Relaxed structures from a DFT study of a free-standing 1.12 nm thick (10-10) film of MoP (P-6m2); 8 atomic layers, unlike faces with the top one P-terminated, with 9.7 O atoms/nm² adsorbed in an ordered layer on the top face

They can include metastable forms, forms that only their symmetry keeps from distorting, and reference structures, such as a clean host or a free molecule. Many lattices were held, and may come from another functional.

A film (4 Mo, 1 O and 4 P atoms), relaxed in PBEsol:
9
Lattice="3.1801 0 0 0 3.2359 0 0 0 24.3" pbc="T T F"
Mo 3.105 1.729 7.732
P 1.515 0.111 8.361
Mo 3.106 0.113 10.244
P 1.516 1.73 11.186
Mo 3.11 1.728 13.058
P 1.518 0.115 13.948
Mo 3.115 0.064 15.773
P 1.482 1.697 16.694
O 0.749 2.479 17.83

A film (4 Mo, 1 O and 4 P atoms), relaxed in r2SCAN:
9
Lattice="3.1801 0 0 0 3.2359 0 0 0 24.3" pbc="T T F"
Mo 0.075 1.605 7.716
P 1.665 3.223 8.354
Mo 0.075 3.221 10.254
P 1.663 1.604 11.219
Mo 0.074 1.609 13.114
P 1.661 3.222 14.021
Mo 0.07 0.033 15.865
P 1.612 1.636 16.802
O 0.926 0.896 17.964

A film (4 Mo, 1 O and 4 P atoms), relaxed in PBEsol:
9
Lattice="3.1801 0 0 0 3.2359 0 0 0 24.3" pbc="T T F"
Mo 0.01 1.626 7.748
P 1.6 0.008 8.375
Mo 0.01 0.008 10.257
P 1.6 1.626 11.206
Mo 0.01 1.626 13.08
P 1.6 0.008 13.974
Mo 0.01 0.008 15.78
P 1.6 1.626 16.809
O 1.6 1.626 18.306

A film (4 Mo, 1 O and 4 P atoms), relaxed in r2SCAN:
9
Lattice="3.1801 0 0 0 3.2359 0 0 0 24.3" pbc="T T F"
Mo 0.01 1.626 7.684
P 1.6 0.008 8.319
Mo 0.01 0.008 10.219
P 1.6 1.626 11.192
Mo 0.01 1.626 13.085
P 1.6 0.008 13.998
Mo 0.01 0.008 15.82
P 1.6 1.626 16.866
O 1.6 1.626 18.351
